With GGA-PBE, we obtain for barium metaplumbate (BaPbO3) (space group Imma) (-1% uniaxial strain along [100]) a strain energy Es of 0.794 meV per atom and a σ_uniaxial (tensile > 0) of -1.456 GPa.

With PET-OMat-S+D3(BJ) (machine-learned potential), we obtain for ReSSe (space group P-1) (-1% biaxial strain in the (001) plane) a strain energy Es of 3.409 meV per atom and a ⟨σ∥⟩ (tension positive) of -2.860 GPa.

Calculations on a 2D form of tungsten disulfide (WS2) (+1.5% uniaxial strain along a shortest lattice vector) with GGA-PBE yield a strain energy Es of 2.574 meV per atom and a uniaxial membrane stress (negative in compression) of 1.936 N/m.

Calculations on PtPd2NiSi4 (space group Pm) (-1% biaxial strain in the (010) plane) with SevenNet-0 (machine-learned potential) yield a strain energy Es of 0.620 meV per atom and a ⟨σ∥⟩ (tension positive) of -0.692 GPa.

Calculations on Si2GeO6 (space group C222) (-0.8% biaxial strain in the (001) plane) with rigid-ion Morse (force field) yield a strain energy Es of 0.782 meV per atom and a ⟨σ∥⟩ (tension positive) of -1.056 GPa.

With GGA-PBEsol, we obtain for lanthanum gallate (LaGaO3) (space group Imma) (+1.5% biaxial strain in the (010) plane) a strain energy Es of 5.030 meV per atom and a ⟨σ∥⟩ (tension positive) of 4.535 GPa.

With rigid-ion Morse (force field), we obtain for titanium orthosilicate (TiSiO4) (space group Cmmm) (-0.8% biaxial strain in the (001) plane) a strain energy Es of 1.718 meV per atom and a ⟨σ∥⟩ (tension positive) of -3.732 GPa.

Calculations on ScIn3O6 (space group R3) (-2% uniaxial strain along [0001]) with GGA-PBEsol yield a strain energy Es of 2.603 meV per atom and a σ_uniaxial (tensile > 0) of -3.091 GPa.

Calculations on Sn2Ge5Si (space group Pm) (+4.5% uniaxial strain along [100], other dimensions held) with PBE+D3(BJ) yield a strain energy Es of 15.20 meV per atom and a σ_uniaxial (tensile > 0) of 4.056 GPa.

With GGA-PBE, we obtain for indium gallium antimonide (In3GaSb4) (space group R3m) (+2.25% uniaxial strain along [0001]) a strain energy Es of 3.388 meV per atom and a σ_uniaxial (tensile > 0) of 1.419 GPa.

With PET-OMat-S (machine-learned potential), we obtain for In2Ga2PSb3 (space group Amm2) (+2.4% biaxial strain in the (001) plane) a strain energy Es of 6.820 meV per atom and a ⟨σ∥⟩ (tension positive) of 1.444 GPa.

Calculations on Li2ZrTeO6 (space group R3) (-0.8% biaxial strain in the (0001) plane) with r²SCAN+D3(BJ)-ATM+SOC yield a strain energy Es of 1.009 meV per atom and a ⟨σ∥⟩ (tension positive) of -1.918 GPa.

With GGA-PBEsol, we obtain for the Co-Fe compound CoFe3 (space group P4/mmm) (+1.5% biaxial strain in the (001) plane, other dimensions held) (remark: doubtful) a strain energy Es of 6.237 meV per atom.

Calculations on rutile germanium dioxide (-3.6% uniaxial strain along [001], other dimensions held) with PET-OMAD-S (machine-learned potential) yield a strain energy Es of 21.79 meV per atom and a σ_uniaxial (tensile > 0) of -21.30 GPa.

With PET-MAD-S 1.6 (machine-learned potential), we obtain for MgCd2S3 (space group P63mc) (+2% biaxial strain in the (10-10) plane) a strain energy Es of 4.917 meV per atom and a ⟨σ∥⟩ (tension positive) of 1.598 GPa.

With GGA-PBE, we obtain for Ge3Si7 (space group Cm) (+2% biaxial strain in the (100) plane, other dimensions held) (remark: doubtful) a strain energy Es of 10.29 meV per atom.

With PET-OMat-S (machine-learned potential), we obtain for zirconium vanadium carbide (ZrVC2) (space group P4/mmm) (+3% biaxial strain in the (001) plane) a strain energy Es of 30.97 meV per atom and a ⟨σ∥⟩ (tension positive) of 13.82 GPa.

With PET-OMat-S (machine-learned potential), we obtain for HgMnSSe (space group Cm) (+4.5% biaxial strain in the (001) plane) (remark: doubtful) a strain energy Es of 24.89 meV per atom and a ⟨σ∥⟩ (tension positive) of 3.230 GPa.

With GGA-PBEsol, we obtain for InCu7O4 (space group P2/m) (+2% uniaxial strain along [001], other dimensions held) a strain energy Es of 2.161 meV per atom and a σ_uniaxial (tensile > 0) of 2.757 GPa.

With GGA-PBE, we obtain for titanium niobium oxide (Ti3NbO8) (space group P2/m) (-1.5% biaxial strain in the (100) plane) a strain energy Es of 3.921 meV per atom and a ⟨σ∥⟩ (tension positive) of -4.136 GPa.

Calculations on HZO (HfZrO4) (space group P-4m2) (+2% uniaxial strain along [001]) with PET-OMAD-S (machine-learned potential) yield a strain energy Es of 3.712 meV per atom and a σ_uniaxial (tensile > 0) of 5.198 GPa.

With GGA-PBE, we obtain for ZnAl (space group R-3m) (+2% biaxial strain in the (0001) plane) (remark: doubtful) a strain energy Es of 3.181 meV per atom.

With GGA-PBE, we obtain for Sn2GeSiO8 (space group Imm2) (-3.6% biaxial strain in the (001) plane, other dimensions held) (remark: doubtful) a strain energy Es of 37.76 meV per atom.

Calculations on In6AlBN2P6 (space group Imm2) (+1.5% uniaxial strain along [010]) with GGA-PBE yield a strain energy Es of 1.553 meV per atom and a σ_uniaxial (tensile > 0) of 1.581 GPa.

With PET-OMat-S (machine-learned potential), we obtain for tetragonal ZnV2O4 (+1.2% uniaxial strain along [110]) (remark: doubtful) a strain energy Es of 0.511 meV per atom and a σ_uniaxial (tensile > 0) of 1.218 GPa.

Calculations on β-nickel monoaluminide (-2% uniaxial strain along [111]) with PET-OMAD-S (machine-learned potential) yield a strain energy Es of 4.345 meV per atom and a σ_uniaxial (tensile > 0) of -6.097 GPa.

Calculations on Dion–Jacobson rubidium lanthanum tantalate (+3% biaxial strain in the (110) plane, other dimensions held) with PET-OMAD-S (machine-learned potential) yield a strain energy Es of 13.41 meV per atom and a ⟨σ∥⟩ (tension positive) of 4.281 GPa.

With PET-MAD-S 1.6 (machine-learned potential), we obtain for cubic perovskite barium zirconate (-1% biaxial strain in the (111) plane) a strain energy Es of 2.782 meV per atom and a ⟨σ∥⟩ (tension positive) of -3.035 GPa.

Calculations on Cd3BeS3Se (space group R3m) (+4.5% shear strain between [1-100] and [11-20]) with GGA-PBEsol yield a strain energy Es of 3.705 meV per atom and a shear stress component of 1.175 GPa.

Calculations on ReO3-type aluminum fluoride (+1.5% uniaxial strain along [001]) with PET-OMat-S (machine-learned potential) yield a strain energy Es of 2.290 meV per atom and a σ_uniaxial (tensile > 0) of 3.984 GPa.

With GFN1-xTB (tight binding), we obtain for Al4P3As (space group I-42m) (+0.5% biaxial strain in the (001) plane) a strain energy Es of 0.324 meV per atom and a ⟨σ∥⟩ (tension positive) of 0.479 GPa.

With SevenNet-0 (machine-learned potential), we obtain for the Mn-Co-Ni compound MnCoNi6 (space group P4/mmm) (-1.6% biaxial strain in the (001) plane) a strain energy Es of 3.593 meV per atom and a ⟨σ∥⟩ (tension positive) of -3.248 GPa.